DFT results

Compound & Symmetry & Method & Line resistivity at 8 nm linewidth and 300 K (square cross-section, r2SCAN) [μΩ-cm] \\
\hline
HfNb$_{6}$Mo$_{5}$ & P3m1, no. 156 & DFT (r2SCAN) & 25.1 \\
Cu$_{3}$Co$_{3}$S$_{8}$ & R-3m, no. 166 & DFT (r2SCAN) & 78.1 \\
Ni$_{3}$InSn$_{2}$ & P6/mmm, no. 191 & DFT (r2SCAN) & 10.0 \\
Au$_{5}$CdSi & P4/mmm, no. 123 & DFT (r2SCAN) & 22.2 \\